Calculated properties

| crystal | space group | system | method | remark | isotropic ⁸⁹Y hyperfine coupling a [MHz] | axial ⁸⁹Y hyperfine coupling b (A∥ = a + 2b) [MHz] |
|---|---|---|---|---|---|---|
| cubic Y2O3 | Ia-3 | interstitial O next to interstitial O, charge -1, spin 1/2, about C1 symmetry, nucleus: Y with 7 O at 2.22 to 2.47 Å, 2.31 Å from the atom with the most spin | PBEsol on HSE06 geometries | this charge is never the stable one; the isotropic part lacks core polarization | -3.68 | -2.38 |